Simulation summary

compound, symmetry, system, theory, result, expt.
tetragonal AlGaHgSe4, "I-4, tetragonal", "temperature: 300, mass of: Hg, mass: 112.4", "Boltzmann equation in r2SCAN+rVV10, with Hg's mass set to 112.4", "share of the lattice thermal conductivity that is tunnelling between modes at 300 K by the Boltzmann equation in r2SCAN, with one element's mass changed 2.19 %; share of the heat-carrying phonons' scattering that is by four-phonon collisions at 300 K by the Boltzmann equation in r2SCAN, with one element's mass changed 16.5 %; free path beyond which half of the heat is carried at 300 K by the Boltzmann equation in r2SCAN, with one element's mass changed 70.3 nm; lattice thermal conductivity along a at 300 K by the Boltzmann equation in r2SCAN, with one element's mass changed 2.85 W/(m K); lattice thermal conductivity along b at 300 K by the Boltzmann equation in r2SCAN, with one element's mass changed 2.85 W/(m K); lattice thermal conductivity along c at 300 K by the Boltzmann equation in r2SCAN, with one element's mass changed 2.73 W/(m K)", -
orthorhombic PdNa2O2, "Immm, orthorhombic", -, r2SCAN, net magnetic moment 0.00 μB/atom, -
hexagonal SrAlBO3F2(11-24), "P-62c, hexagonal", -, r2SCAN, surface energy 0.85 J/m2, -
D03 GaFe3, -, -, OFR2, largest atomic moment 2.42 μB; magnetisation 1.61 T; size of the spin polarisation at Fermi level 43 %; lead of parallel spins over the best other order 60 meV per magnetic atom, "ordered moment = 1.5 μB (for Fe, 298 K, site A)"